DFT results

When V2Mn3 in I4/mmm is calculated with HSE (remark: doubtful: a missing or small moment may come from starting with too little spin, or none; without LO-TO splitting), the highest optical phonon frequency at Γ is 387 cm^-1.
We ran SevenNet-l3i5 (machine-learned potential) on MoW3 in Immm (on the lattice of TaW3) (remark: without LO-TO splitting) and found that its highest optical phonon frequency at Γ is 208 cm^-1.
We ran r²SCAN on Al4As5Ga in #8 (remark: without LO-TO splitting) and found that its highest optical phonon frequency at Γ is 375 cm^-1.
When BiCsRb2 in #225 is calculated with r²SCAN (remark: without LO-TO splitting), the highest optical phonon frequency at Γ is 72 cm^-1.
When AgCoIrNi in #25 is calculated with HSE (remark: without LO-TO splitting), the highest optical phonon frequency at Γ is 223 cm^-1.
We ran GGA-PBEsol on HgNi7 in #225 (remark: without LO-TO splitting) and found that its highest optical phonon frequency at Γ is 309 cm^-1.
We ran PET-MAD-S 1.6 (machine-learned potential) on Li2ScTlS2Se2 in P1 (remark: without LO-TO splitting) and found that its highest optical phonon frequency at Γ is 364 cm^-1.
We ran GGA-PBEsol on LiSe3V in #8 (remark: without LO-TO splitting) and found that its highest optical phonon frequency at Γ is 411 cm^-1.
We ran PET-OMAD-S (machine-learned potential) on PdRuZn2 in #123 (remark: without LO-TO splitting) and found that its highest optical phonon frequency at Γ is 255 cm^-1.
When Ca3Hf2O9Pb in #164 is calculated with PBEsol0 (remark: without LO-TO splitting), the highest optical phonon frequency at Γ is 885 cm^-1.
When CsSr2O6I in R-3 is calculated with r²SCAN (remark: without LO-TO splitting), the highest optical phonon frequency at Γ is 716 cm^-1.
When Y2C electride in R-3m is calculated with optPBE-vdW (remark: without LO-TO splitting), the highest optical phonon frequency at Γ is 381 cm^-1.
We ran GGA-PBEsol on NaGaO2 in R-3m (+3% biaxial strain in the (0001) plane) (remark: without LO-TO splitting) and found that its highest optical phonon frequency at Γ is 523 cm^-1.
We ran r²SCAN on Bi3PdZr2 in #115 (using the Zr2PdSb3 cell parameters) (remark: without LO-TO splitting) and found that its highest optical phonon frequency at Γ is 191 cm^-1.
We ran PET-OMat-S (machine-learned potential) on CuScSe2 in #166 (remark: without LO-TO splitting) and found that its highest optical phonon frequency at Γ is 315 cm^-1.
When MgSc2O4 in Imma is calculated with PET-OMAD-S (machine-learned potential) (remark: without LO-TO splitting), the highest optical phonon frequency at Γ is 685 cm^-1.